First-principles data

According to r²SCAN with HSE06's opening, amorphous SiO2/largely crystalline HfO2 with an oxide layer of 75% In and 25% Ge (remark: a learned potential made the glass) has a theoretical slab band-gap energy of 3.999 eV. According to r²SCAN with HSE06's opening, amorphous SiO2/largely crystalline HfO2 with a layer of Pb-V oxide containing 75% Pb and 25% V (remark: a learned potential made the glass) has a theoretical slab band-gap energy of 3.556 eV. According to r²SCAN with HSE06's opening, amorphous SiO2/largely crystalline HfO2 with a layer of Nd-W oxide containing 50% Nd and 50% W (remark: a learned potential made the glass; 4f levels left out) has a theoretical slab band-gap energy of 4.178 eV. At the r²SCAN with HSE06's opening level, amorphous SiO2/largely crystalline HfO2 with an oxide layer of 50% Hg and 50% Mo (remark: a learned potential made the glass) shows a theoretical slab band-gap energy of 2.700 eV. According to r²SCAN with HSE06's opening, a-SiO2/largely crystalline HfO2 with a mixed TcO_x–YO_x layer (50% Tc, 50% Y, dose 3.6×10¹⁴ cations/cm²) (remark: a learned potential made the glass; this method failed its lab check) has a theoretical slab band-gap energy of 2.146 eV. According to r²SCAN with HSE06's opening, amorphous SiO2/largely crystalline HfO2 with a layer of Lu-Pa oxide containing 50% Lu and 50% Pa (remark: a learned potential made the glass) has a theoretical slab band-gap energy of 4.233 eV. According to r²SCAN with HSE06's opening, amorphous SiO2/largely crystalline HfO2 with an oxide layer of 75% Gd and 25% V (remark: a learned potential made the glass; 4f levels left out) has a theoretical slab band-gap energy of 3.407 eV. At the r²SCAN with HSE06's opening level, amorphous SiO2/largely crystalline HfO2 with a layer of Nd-Sr oxide containing 75% Nd and 25% Sr (remark: a learned potential made the glass; 4f levels left out) shows a theoretical slab band-gap energy of 4.831 eV. According to r²SCAN with HSE06's opening, amorphous SiO2/largely crystalline HfO2 with a layer of Hg-Sn oxide containing 50% Hg and 50% Sn (remark: a learned potential made the glass) has a theoretical slab band-gap energy of 3.079 eV. According to r²SCAN with HSE06's opening, amorphous SiO2/largely crystalline HfO2 with a layer of Ga-Nb oxide containing 50% Ga and 50% Nb (remark: a learned potential made the glass) has a theoretical slab band-gap energy of 4.368 eV. According to r²SCAN with HSE06's opening, amorphous SiO2/largely crystalline HfO2 with a layer of V-Ta oxide containing 75% V and 25% Ta (remark: a learned potential made the glass) has a theoretical slab band-gap energy of 3.140 eV. According to r²SCAN with HSE06's opening, amorphous SiO2/largely crystalline HfO2 with a layer of Be-Ge oxide containing 50% Be and 50% Ge (remark: a learned potential made the glass) has a theoretical slab band-gap energy of 4.933 eV. According to r²SCAN with HSE06's opening, an a-SiO2/mostly crystalline HfO2 interface with a layer of La oxide at a coverage of 10.9×10¹⁴ cations/cm² (remark: a learned potential made the glass; this method failed its lab check) has a theoretical slab band-gap energy of 4.900 eV. At the r²SCAN with HSE06's opening level, amorphous SiO2/largely crystalline HfO2 with a layer of Ho-W oxide containing 50% Ho and 50% W (remark: a learned potential made the glass; 4f levels left out) shows a theoretical slab band-gap energy of 3.935 eV. At the r²SCAN with HSE06's opening level, amorphous SiO2/largely crystalline HfO2 with a layer of Dy-Al oxide containing 75% Dy and 25% Al (remark: a learned potential made the glass; 4f levels left out) shows a theoretical slab band-gap energy of 5.016 eV. At the r²SCAN with HSE06's opening level, amorphous SiO2/largely crystalline HfO2 with a layer of Lu-Sc oxide containing 50% Lu and 50% Sc (remark: a learned potential made the glass) shows a theoretical slab band-gap energy of 4.884 eV. At the r²SCAN with HSE06's opening level, amorphous SiO2/largely crystalline HfO2 with a layer of Lu-V oxide containing 50% Lu and 50% V (remark: a learned potential made the glass) shows a theoretical slab band-gap energy of 3.200 eV. At the r²SCAN with HSE06's opening level, amorphous SiO2/largely crystalline HfO2 with a layer of Ti-Li oxide containing 75% Ti and 25% Li (remark: a learned potential made the glass) shows a theoretical slab band-gap energy of 4.194 eV. According to r²SCAN with HSE06's opening, amorphous SiO2/largely crystalline HfO2 with a layer of Rb-Zr oxide containing 50% Rb and 50% Zr (remark: a learned potential made the glass) has a theoretical slab band-gap energy of 4.662 eV. According to r²SCAN with HSE06's opening, an a-SiO2/mostly crystalline HfO2 interface with a layer of Th oxide at a coverage of 3.6×10¹⁴ cations/cm² (remark: a learned potential made the glass; this method failed its lab check) has a theoretical slab band-gap energy of 5.046 eV. At the r²SCAN with HSE06's opening level, amorphous SiO2/largely crystalline HfO2 with a layer of Ti-Ge oxide containing 75% Ti and 25% Ge (remark: a learned potential made the glass) shows a theoretical slab band-gap energy of 4.335 eV. According to r²SCAN with HSE06's opening, amorphous SiO2/largely crystalline HfO2 with a layer of Ta-In oxide containing 75% Ta and 25% In (remark: a learned potential made the glass) has a theoretical slab band-gap energy of 4.544 eV. According to r²SCAN with HSE06's opening, amorphous SiO2/largely crystalline HfO2 with a layer of Be-Mg oxide containing 50% Be and 50% Mg (remark: a learned potential made the glass) has a theoretical slab band-gap energy of 5.011 eV. At the r²SCAN with HSE06's opening level, amorphous SiO2/largely crystalline HfO2 with a layer of Ba-Nb oxide containing 75% Ba and 25% Nb (remark: a learned potential made the glass) shows a theoretical slab band-gap energy of 4.556 eV. According to r²SCAN with HSE06's opening, amorphous SiO2/largely crystalline HfO2 with an oxide layer of 75% Ho and 25% Gd (remark: a learned potential made the glass; 4f levels left out) has a theoretical slab band-gap energy of 4.994 eV. According to r²SCAN with HSE06's opening, amorphous SiO2/largely crystalline HfO2 with a layer of Pm-W oxide containing 75% Pm and 25% W (remark: a learned potential made the glass; 4f levels left out) has a theoretical slab band-gap energy of 4.321 eV. At the r²SCAN with HSE06's opening level, amorphous SiO2/largely crystalline HfO2 with a layer of Nb-Al oxide containing 75% Nb and 25% Al (remark: a learned potential made the glass) shows a theoretical slab band-gap energy of 4.222 eV. According to r²SCAN with HSE06's opening, amorphous SiO2/largely crystalline HfO2 with an oxide layer of 50% B and 50% Sr (remark: a learned potential made the glass) has a theoretical slab band-gap energy of 4.821 eV. At the r²SCAN with HSE06's opening level, an a-SiO2/largely crystalline HfO2 stack with a dipole layer of NdO_x (remark: a learned potential made the glass; 4f levels left out) shows a theoretical slab band-gap energy of 4.912 eV. At the r²SCAN with HSE06's opening level, amorphous SiO2/largely crystalline HfO2 with an oxide layer of 75% Nb and 25% Ac (remark: a learned potential made the glass) shows a theoretical slab band-gap energy of 4.223 eV. At the r²SCAN with HSE06's opening level, an a-SiO2/mostly crystalline HfO2 interface with a layer of Tb oxide at a coverage of 10.9×10¹⁴ cations/cm² (remark: a learned potential made the glass; this method failed its lab check; 4f levels left out) shows a theoretical slab band-gap energy of 4.880 eV. At the r²SCAN with HSE06's opening level, amorphous SiO2/largely crystalline HfO2 with an oxide layer of 75% Ho and 25% Ce (remark: a learned potential made the glass; 4f levels left out) shows a theoretical slab band-gap energy of 2.946 eV.